| Crystal | Space group | Case | Method | Result |
|---|---|---|---|---|
| CoAu2Ni2 | I4mm | - | PET-OMat-S (machine-learned potential) | bulk modulus B 165 GPa |
| ZnIn2S2TeSe | P1 | - | HSE06 | calculated direct gap Eg,dir 1.934 eV; median ħω of optical transitions 6.015 eV |
| ZrTi5AlAs2 | Amm2 | - | r2SCAN | enthalpy of formation -0.67 eV/atom |
| InGa2BSb4 | P-4m2 | - | PBEsol | lowest Γ-point phonon frequency excluding acoustic modes (imaginary reported as negative) 34.96 cm⁻¹ |
| CoNi7Si2Ge2 | Pm | at 5 GPa | PBEsol | atomic volume 10.8 A^3/atom |
| Al2B3N3P2 | I-4m2 | - | r2SCAN | density of states within about 0.2 eV of the Fermi energy 0.242 states/eV per atom |
| Pd9AgBi2 | P4/mmm | - | PET-MAD-S 1.6 (machine-learned potential) | atomic volume 16.7 A^3/atom |
| CrGeO4 | P-42_1m | - | PBEsol+SOC | density of states within about 0.4 eV of the Fermi energy 0.210 states/eV per atom; max. atomic spin moment ms 2.015 Bohr magnetons; maximum magnitude of the site-projected orbital moment 0.030 Bohr magnetons |
| Zr3SiP | Cmcm | - | HSE06 | atomic volume 19.6 A^3/atom |
| CdGeTeO6 | P-31m | -1% biaxial strain in the (0001) plane | r2SCAN+D3(BJ) | lattice parameter a 5.111 Å; cell parameter along the c axis 9.743 Å; crystal density 6.158 g/cc; mean nearest-neighbour distance 1.944 Å; distance from germanium to the closest atom in its first coordination shell 1.902 Å; maximum first-shell bond length around germanium 1.902 Å |
| Fe13Ge3 | Pm-3m | +1.5% biaxial strain in the (001) plane, other dimensions held | HSE06 | calculated bandgap 0.00 eV |
| CsAuTeSe2 | C2/c | - | PBEsol | atomic volume 31.9 A^3/atom |